First-principles data

Crystal; Space group; System; Theory; Remark; Result
NH2/NH-terminated β-Si3N4(0001) (6.0 NH2 nm⁻², 6.0 NH nm⁻²); -; gain peak (mostly the symmetric C-H stretch of CH2 bonded to C and N) in the infrared difference spectrum (after less before, reacting groups only, field normal to the surface, 20 cm-1 line width) of the step N-Hf(NH2)(NEtMe)2* + NH3 → N-Hf(NH2)2(NEtMe)* + HNEtMe (earlier: Hf(NEtMe)4 binds at N-H and loses NEtMe as HNEtMe, then NH3 replaces the grafted group's NEtMe with NH2, releasing HNEtMe), 1.5 nm² cell; r2SCAN+rVV10; "such values missed their lab check in r2SCAN+rVV10; the product may have lower forms"; harmonic normal-mode frequency 2895 cm^-1
α-cristobalite SiO2(101) with a single-silanol density of 4.9 nm⁻²; -; band of the O-H stretch of hydrogen-bonded OH bonded to Si (2 modes per cell) at the reacting site after the step O-MoCl4* + N2H4 → O-MoCl3(NHNH2)* + HCl (earlier: MoCl5 binds at O-H and loses Cl as HCl), 1.6 nm² cell; rev-vdW-DF2; "such values missed their lab check in r2SCAN+rVV10; the product may have lower forms"; intensity-weighted centroid of the harmonic frequencies 3429 cm^-1
2H-MoS2; -; pair made of a fluorine dopant on a sulfur site and an oxygen dopant on a sulfur site, 2H polytype, at the measured lattice, charge 0, Cs symmetry, local vibrational mode: the 4th highest of 4, in a phonon gap; r²SCAN; its lab check passed, but had no case like this; mode frequency (harmonic) 261 cm^-1
bare Ir(111); -; "band of the rock of CH3 bonded to N (the 2nd highest in wavenumber of 3 such; one mode per cell) at the reacting site before the step SiMe3* → SiMe2* + Me* (earlier: SiMe3(NMe2) dissociates at its bond to NMe2), 1.0 nm² cell"; GGA-PBEsol; such values missed their lab check in r2SCAN+rVV10; harmonic normal-mode frequency 1073 cm^-1
Si(110) slab with H atoms on the remaining surface sites; -; band of the Si-H stretch of SiH bonded to three Si (2 modes per cell) beside the reacting site before the step SiH2Cl2(g) → SiH2Cl* + Cl* (at two bonded surface atoms (bare Ge and bare Ge)), 1.3 nm² cell; r2SCAN+rVV10; -; "intensity-weighted centroid of the harmonic frequencies 2141 cm^-1; band position with Morse anharmonic correction 2061 cm^-1; harmonic wavenumber with deuterium substituted for hydrogen 1540 cm^-1"
pristine Mo(110) slab; -; band of the symmetric C-H stretch of CH3 bonded to Si (one mode per cell) at the reacting site after the step SiMe3(NMe2) → SiMe3* + NMe2*, 1.1 nm² cell; rev-vdW-DF2; "such values missed their lab check in r2SCAN+rVV10; the product may have lower forms"; harmonic normal-mode frequency 2910 cm^-1
clean Ge(100)-p(2×2) with buckled dimers; -; "band of the rock of CH3 bonded to Si (the highest in wavenumber of 3 such; 3 modes per cell) at the reacting site after the step SiMe3(NMe2) → SiMe3* + NMe2*, 1.3 nm² cell"; rev-vdW-DF2; the product may have lower forms; intensity-weighted centroid of the harmonic frequencies 827 cm^-1
4H-SiC; -; pair made of a carbon-on-silicon antisite defect and a vanadium dopant on a silicon site, 4H polytype, charge +1, Cs symmetry, local vibrational mode: the 4th highest of 6 found about its light atoms, mostly of atoms other than the defect's C, in a phonon gap; r²SCAN; "its lab check passed, but had no case like this; the defect has a further local mode, which wasn't calculated"; "mode frequency (harmonic) 690 cm^-1; ω_harm (¹²C → ¹³C at one C 1.67 Å from defect C) 680 cm^-1"
saturated AlN(10-10) with one Al–OH bond per topmost Al and one N–H bond per topmost N; -; gain peak (mostly the antisymmetric C-H stretch of CH3 bonded to N) in the infrared difference spectrum (after less before, reacting groups only, field normal to the surface, 20 cm-1 line width) of the step O-H* + Hf(NMe2)4 → O-Hf(NMe2)3* + HNMe2, 0.9 nm² cell; r2SCAN+rVV10; "noisy force constants; the product may have lower forms"; harmonic normal-mode frequency 3030 cm^-1
hydroxyl-terminated monoclinic HfO2(-111) with 2.3 terminal and 2.3 bridged OH per nm²; -; "band of the bend of OH bonded to two Hf (the 4th highest in wavenumber of 4 such; one mode per cell) at the reacting site before the step O-H* + O-MoO2Cl* → (O)2MoO2* + HCl (earlier: MoO2Cl2 binds at O-H and loses Cl as HCl), 1.3 nm² cell"; r2SCAN+rVV10; "such values missed their lab check in r2SCAN+rVV10; other bonds also changed, which the equation doesn't show; less sure, as it couples to atoms that were held"; "harmonic normal-mode frequency 593 cm^-1; harmonic wavenumber with deuterium substituted for hydrogen 444 cm^-1"
OH-terminated α-Al2O3(0001) with 15.3 bridging OH nm⁻²; -; "band of the bend of OH bonded to two Al (mixed with the rock of CH3 bonded to Si; the 3rd highest in wavenumber of 3 such; 3 modes per cell) at the reacting site before the step O-SiMe3* + AlMe3 → O-AlMe2* + SiMe4 (earlier: SiMe3(NMe2) binds at O-H and loses NMe2 as HNMe2), 1.4 nm² cell"; r2SCAN+rVV10; such values missed their lab check in r2SCAN+rVV10; intensity-weighted centroid of the harmonic frequencies 833 cm^-1
ruthenium(0001) carrying a quarter monolayer of oxygen in hcp hollows, (2×2); -; band of the Ru-O stretch of O bonded to C and three Ru (2 modes per cell) at the reacting site after the step MeOH → OMe* + H* (MeOH dissociates at a bond to H), 1.0 nm² cell; rev-vdW-DF2; "such values missed their lab check in r2SCAN+rVV10; the product may have lower forms"; intensity-weighted centroid of the harmonic frequencies 338 cm^-1
wurtzite GaN; P63mc; B on Ga's site next to Mn on Ga's site, charge -1, C1 symmetry, local vibrational mode: the 2nd highest of 7; PBEsol at r2SCAN's lattice; may lie within the host's longitudinal optical band; mode frequency (harmonic) 740 cm^-1
zincblende GaAs; #216; pair made of a carbon dopant on an arsenic site and a gallium-on-arsenic antisite defect, charge -1, Cs symmetry, local vibrational mode: the 3rd highest of 3; r²SCAN; "the structure may be metastable in r2SCAN; a nearby empty level may soften the modes too much; may depend on the cell's size and k-points"; "mode frequency (harmonic) 557 cm^-1; harmonic LVM frequency (defect carbon as ¹³C instead of ¹²C) 537 cm^-1"
a-InGaZnO4 surface at a coverage of 6.9 OH/nm²; -; "band of the C-C stretch of CH3 bonded to C (mixed with the twist of SiH2 bonded to N and O; Si-N stretch of NH bonded to C and Si; the 3rd highest in wavenumber of 4 such; one mode per cell) at the reacting site before the step O-SiH2(NHtBu)* + H2O → O-SiH2(OH)* + tBuNH2 (earlier: SiH2(NHtBu)2 binds at O-H and loses NHtBu as tBuNH2), 1.2 nm² cell"; r2SCAN+rVV10; "such values missed their lab check in r2SCAN+rVV10; one small patch, and a learned potential made the glass"; harmonic normal-mode frequency 826 cm^-1
ZB InP; -; pair made of a beryllium dopant on an indium site and an oxygen dopant on a phosphorus site, charge 0, C3v symmetry, local vibrational mode: the 2nd highest of 8, 2-fold degenerate; HSE06 at r2SCAN's lattice; -; harmonic frequency calculated in the 64-atom host supercell with one k-point 412 cm^-1
pristine Rh(111) slab; -; loss peak (mostly the symmetric C-H stretch of CH3 bonded to O) in the infrared difference spectrum (after less before, reacting groups only, field normal to the surface, 20 cm-1 line width) of the step OMe* + H* → MeOH (earlier: MeOH dissociates at a bond to H), 1.0 nm² cell; r2SCAN+rVV10; "such values missed their lab check in r2SCAN+rVV10; the product may have lower forms"; harmonic normal-mode frequency 2997 cm^-1
pristine W(110) slab; -; "band of the antisymmetric W-C stretch of C bonded to O and three W (mixed with the symmetric W-O stretch of O bonded to C and two W; the higher in wavenumber of 2 such; one mode per cell) at the reacting site after the step Mo(CO)6 → Mo(CO)5* + CO*, 1.1 nm² cell"; rev-vdW-DF2; "such values missed their lab check in r2SCAN+rVV10; the product may have lower forms"; harmonic normal-mode frequency 404 cm^-1